Computed values

LuNi6Se8 in Fm-3m, No. 225 by DFT (PBEsol) => enthalpy of formation -0.28 eV atom⁻¹
HfInSe2 in R-3m, No. 166 by DFT (LDA) (remark: doubtful: it includes the strain energy of another functional's geometry) => enthalpy of formation -0.90 eV atom⁻¹